Calculated properties

crystal & symmetry & case & method & remark & result \\
\hline
atomic H adsorbed on Al-terminated θ-CuAl2(001) precovered with 2.2 dmap per nm² & - & 1.83 nm² cell, dmap: 1-dimethylamino-2-propoxide & rev-vdW-DF2 & this method missed its lab check on clean surfaces; the surface itself rearranges & formation energy (against H2(g)) -0.30 eV \\
MgO & - & vanadium incorporated on the Mg sublattice, +1 charge state with 2 unpaired e⁻ & r²SCAN & - & distance from V to O (the 4 nearest O) 2.03 Å; stretching force constant between V and O (the 4 nearest O) 4.2 eV/Å²; distance from V to O (the 5th to 6th nearest O) 2.09 Å; stretching force constant between V and O (the 5th to 6th nearest O) 4.4 eV/Å² \\
bare W(100) slab & - & one impact of a neutral 15 eV He atom, θ = 0°, trajectory passing 1.21 Å from one outermost W and 1.58 Å from a second outermost W, substrate at 0 K & RPBE on r2SCAN geometries & not checked against measurements; one trajectory, not a mean; too near zero to tell its sign & lasting energy change (of the relaxed slab and whatever left it, at rest, over the untouched slab and the free projectile) -0.10 eV \\
cleavage of Si$_2$H$_6$* into SiH$_3$SiH$_2$* and H* on the (100) face of Co/Si-terminated CoSi predosed with 2.6 acac per square nanometre & - & 1.56 nm² cell, acac: acetylacetonate & rev-vdW-DF2 & this method missed its lab check on clean surfaces' barriers; the clean surface's cell may differ in width & energy of the transition state less that on the clean surface, both relative to the gas 1.69 eV \\
bare monoclinic ZrO2(-111) & - & surface Zr atom (bonded to 6 O, and to S of the adsorbate; 1.1 Å below the adsorbate-free surface's top heavy atom) beside intact adsorbed MeSH, coverage 0.75 per nm² & r2SCAN ΔSCF on r2SCAN+rVV10 geometries & its lab check passed, but had no case like this; its calibration, in a metal, may not carry over; at best metastable, as a reacted form is lower; less sure for a transition metal in a compound & core-level Zr 3d5/2 binding energy (from the vacuum level of the adsorbate-free surface, calibrated to one measured line) 186.81 eV \\
amorphous Ga-Zn oxide (Ga:Zn = 1:2) & - & O atom (bonded to 1 Ga and 2 Zn; 3.83 Å from the defect) at an O vacancy with one H 3.8 Å away (charge -1; as H on metal; the missing O was bonded to 2 Ga and 1 Zn; the metals nearest to the vacant site are Zn at 1.7 Å, Ga at 1.8 Å, Zn at 2.1 Å, Zn at 2.4 Å and Zn at 2.8 Å) & HSE06 on r2SCAN geometries & such values missed their lab check; a learned potential made the glass; metals trap two of the electrons, and in HSE06 such forms are almost never as stable as charge +1 & quadrupole coupling C_Q of ¹⁷O -2.52 MHz \\
CO dissociation to C* + O* on Al/Co-terminated CoAl(110) at 6.6 CO nm⁻² precoverage & - & 0.91 nm² surface supercell & optB88-vdW//rev-vdW-DF2 & the same calculation in rev-vdW-DF2 missed its lab check on clean surfaces' barriers; the layer rearranges into a higher form than its reference, and a lower one may exist & activation barrier from the adsorbed reactant 1.78 eV; reverse activation barrier from the separately adsorbed products 1.91 eV; energy of the transition state less that on the clean surface, both relative to the gas 0.40 eV \\
the reaction Al(CH3CH(CH2)CH3)(acac)* → Al(acac)* + CH3CH(CH2)CH3* on Al-terminated NiAl(100) & - & acac: acetylacetonate & harmonic transition-state theory on optB88-vdW//rev-vdW-DF2 & the same calculation in rev-vdW-DF2 missed its lab check on barriers & log10 of the forward rate constant in s⁻¹ (200 °C) -3.2; log10 of the forward rate constant in s⁻¹ (300 °C) -0.4; log10 of the forward rate constant in s⁻¹ (400 °C) 1.6; log10 of the backward rate constant in s⁻¹ (300 °C, per site at unit coverages) 3.3 \\
amorphous In$_2$O$_3$ (a-In$_2$O$_3$) & - & In atom (bonded to 4 O at 2.08 to 2.13 Å), defect-free, melt-quenched sample 7 & r2SCAN with semicore states & such values missed their lab check, which had only other elements; a learned potential made the glass & quadrupole coupling C_Q of ¹¹⁵In 337 MHz \\
amorphous La2Si2O7 & - & one N2 molecule, at one cell's bottleneck, centred 1.68 Å from the nearest atom of the undisturbed glass, closest contact N to O 2.44 Å, at the transition state & r2SCAN+rVV10 & a learned potential made the glass; bonds of the glass change; what the saddle joins is unconfirmed; the barrier is only a lower bound for its path; one of the path's saddles is unconfirmed, so the barrier may be too low & harmonic wavenumber of the guest with the glass held still (highest mode) 2390 cm-1; harmonic wavenumber of the guest with the glass held still (2nd highest mode) 360 cm-1; harmonic wavenumber of the guest with the glass held still (3rd highest mode) 290 cm-1; harmonic wavenumber of the guest with the glass held still (4th highest mode) 200 cm-1; harmonic wavenumber of the guest with the glass held still (5th highest mode) 190 cm-1 \\
Al$_3$Hf & I4/mmm & freestanding 1.41-nm-thick (112)-oriented thin film, D0_22, 6 atomic layers thick, T = 300 K, transport along [1-10] & r²SCAN & not checked against measurements & ballistic conductance per width (Fermi level shifted by -0.2 eV) 5.61 G₀/nm; ballistic conductance per width (Fermi level shifted by -0.1 eV) 5.99 G₀/nm; ballistic conductance per width (Fermi level shifted by +0.1 eV) 6.52 G₀/nm; ballistic conductance per width (Fermi level shifted by +0.2 eV) 5.92 G₀/nm \\
4H-SiC & P6$_3$mc & Si on the C site next to Si on the C site ($\mathrm{Si_{C}}$–$\mathrm{Si_{C}}$), lowest-energy structure taken separately for each charge & r²SCAN & not checked against measurements & transition level above valence band (+2/+1) 0.48 eV; pressure coefficient of the transition level's height above the valence band (+2/+1) 13 meV/GPa; pressure coefficient of the transition level's depth below the conduction band (+2/+1) -11 meV/GPa \\
clean amorphous Al$_2$O$_3$ surface & - & surface O atom (bonded to 3 Al; 3.2 Å below the adsorbate-free surface's top heavy atom) beside reacted MeOH (split into CH3O (on Al) and H (on O)), surface coverage 0.90 nm⁻² & r2SCAN+rVV10 & one small patch, and a learned potential made the glass; other products may be lower & shortest bond length O-Al 1.80 Å; longest bond length O-Al 1.96 Å \\
reaction Ru(cod)(CO)3* → Ru(CO)3* + cod* on Ru(0001) precovered with 1.3 cod per nm² & - & 1.59 nm² cell, cod: 1,5-cyclooctadiene & harmonic transition-state theory on RPBE//rev-vdW-DF2 & an adsorbed state may be short-lived; only an estimate, as no saddle converged; may be too fast, as any rise to the separated fragments isn't counted & log10 of the forward rate constant in s⁻¹ (200 °C) -13.8; log10 of the forward rate constant in s⁻¹ (300 °C) -8.6; log10 of the forward rate constant in s⁻¹ (400 °C) -4.9 \\
aqueous [Hf(C6H12NO3)(OH)(H2O)2] & - & capped octahedral, singlet, ligand bound by 3 alcohol O and 1 amine N; ligand, in any protonation state: triethanolamine & B3LYP-D4/C-PCM with no outer waters & - & shortest bond length from Hf to the ligand's alcohol O 2.039 Å; longest bond length from Hf to the ligand's alcohol O 2.077 Å; bond length from Hf to the ligand's amine N 2.509 Å; bond length from Hf to hydroxide 2.101 Å; shortest bond length from Hf to water 2.384 Å; longest bond length from Hf to water 2.403 Å \\
near-interface V_O, SiO$_2$ on the polar faces of GaN & - & 3.0 Å into the amorphous SiO2 from interface 1, the Ga face, (0001), of GaN against SiO2, total charge 0, reaction: Si-Si + H2O → Si-OH + H-Si & r²SCAN & one path at one site in one model; may include a change elsewhere in the stack; only H's modes are counted; not checked against measurements & zero-point correction to the forward barrier (with hydrogen) -0.158 eV; zero-point correction to the forward barrier (with deuterium) -0.112 eV; zero-point correction to the reverse barrier (with hydrogen) -0.097 eV; zero-point correction to the reverse barrier (with deuterium) -0.068 eV; zero-point correction to the reaction energy (with hydrogen) -0.062 eV; zero-point correction to the reaction energy (with deuterium) -0.044 eV \\